A sheet of Sn2PtS6 (space group R-3) (2 layers) was studied in r2SCAN+rVV10, where its electron affinity equals 4.70 eV.